Computed values

trigonal KBiCdBr6 in P-31c, trigonal
functional: r²SCAN+rVV10 shifted to the HSE06 gap
onset of direct absorption at 1 per μm: 4.54 eV
computed onset above band gap: 0.15 eV
onset of direct absorption at 10 per μm: 4.55 eV
direct absorption at 589 nm: 0.00 per μm
efficiency of an ideal solar cell 0.5 μm thick by direct absorption: 0.0 %

La3Ag4Zn4 in Immm
functional: r²SCAN
states at the Fermi level per eV per atom of its element (La 5d): 1.63
states at the Fermi level per eV per atom of its element (La 4f): 0.15
states at the Fermi level per eV per atom of its element (Ag 4d): 0.052
states at the Fermi level per eV per atom of its element (Zn 3d): 0.011

orthorhombic La3Ag2Zn3 in Cmcm, orthorhombic
functional: r²SCAN
width of hyperbolic range: 0.00 eV
mean interband ε2 from 800 to 2500 nm: 51

KCuPO4 in Pbca
functional: r²SCAN+U
nearest neighbours (P–O): 1.50 Å
nearest neighbours (Cu–O): 1.92 Å
nearest neighbours (K–O): 2.63 Å

rhombohedral BaAu4In2Al in R-3m, rhombohedral
functional: r²SCAN
colour CIELAB (L*): 86
colour CIELAB (a*): -3
colour CIELAB (b*): -2
colour CIELAB (C*): 3

Ti2OsPdSb2 in I-42d
functional: HSE06
computed least direct gap: 1.26 eV
computed band gap with spin-orbit coupling: 1.10 eV
computed least direct gap with spin-orbit coupling: 1.20 eV

orthorhombic ScFe2Ga in Pmma, orthorhombic
functional: r²SCAN
nearest neighbours (Fe–Fe): 2.42 Å
nearest neighbours (Fe–Ga): 2.52 Å
nearest neighbours (Sc–Fe): 2.73 Å

tetragonal La6FeCoIn2 in I4mm, tetragonal
functional: r²SCAN
formation energy: -0.24 eV per atom

Tb3ReO7 in Amm2
functional: r²SCAN
formation energy: -3.22 eV per atom

CrV2O6 in Pc
functional: r²SCAN+U
bulk over shear modulus: 2.27
longitudinal sound speed: 7.68 km/s
transverse sound speed: 4.05 km/s
mean sound speed: 4.53 km/s
Debye temperature: 627 K
minimum lattice thermal conductivity: 1.9 W/(m K)

Pt2AlCrO8 in Immm
functional: r²SCAN
permittivity at 633 nm (ε1): 6.1
permittivity at 633 nm (ε2): 2.7

trigonal Ti5Mn7 in P-3m1, trigonal
functional: r²SCAN
bulk modulus: 63 GPa

triclinic C9H9BrN2O4 in P-1, triclinic
functional: r²SCAN+rVV10
electron density of states mass: 7.8 m_e
effective density of conduction states at 300 K: 5.4e+20 per cm³
distance to the next conduction band: 0.02 eV
hole mass: 16 m_e
hole density of states mass: 8.6 m_e
effective density of valence states at 300 K: 6.3e+20 per cm³

cubic Cr3Al in Pm-3n, cubic
functional: r²SCAN
permittivity at 633 nm (ε1): 11
permittivity at 633 nm (ε2): 19

cubic La7Bi in Fm-3m, cubic
functional: r²SCAN
formation energy: -0.28 eV per atom

NaPb2PuBr8 in P-1
functional: r²SCAN+rVV10
volume: 34.5 Å³ per atom

Fr3CeF7 in Cm
functional: r²SCAN+U
field gradient Vzz (Ce): 0.44 ×10²¹ V/m²
field gradient's asymmetry (Ce): 0.42

orthorhombic PdPtZn in Cmcm, orthorhombic
functional: r²SCAN
nearest neighbours (Pd–Zn): 2.61 Å
nearest neighbours (Pt–Zn): 2.61 Å

TiI2Cl in Cmcm
functional: r²SCAN+U+rVV10
energy above hull: 21 meV/atom
density: 4.20 g/cm³
formation energy with spin-orbit coupling: -1.225 eV/atom

orthorhombic CaBr2·H2O in Pnma, orthorhombic
functional: r²SCAN+rVV10
computed least direct gap: 5.00 eV

rhombohedral Fe4Co3 in R-3m, rhombohedral
functional: r²SCAN
permittivity at 633 nm (ε1): 0.28
permittivity at 633 nm (ε2): 17

tetragonal Cu2AgAu2 in P4/mbm, tetragonal
functional: r²SCAN
unscreened plasma energy of free electrons: 6.48 eV
least unscreened plasma energy over polarisations: 5.78 eV
plasmonic quality −ε1/ε2 at 633 nm: 0.92
sunlight absorbed by an opaque piece: 27 %
daylight through a 10 nm film: 34 %
width of hyperbolic range: 0.00 eV

monoclinic Rb3Np2ZrSe6 in C2/m, monoclinic
functional: r²SCAN+rVV10
electrons per atom (filled shells, Se 4p): 4.8
band centre from the Fermi level (filled shells, Se 4p): -3.62 eV

Mg3Pd in P63cm
functional: r²SCAN
shear modulus: 20.7 GPa
Young's modulus: 56.0 GPa
Poisson ratio: 0.35
density: 3.88 g/cm³
hydrostatic bulk modulus: 63.6 GPa
universal anisotropy index: 0.24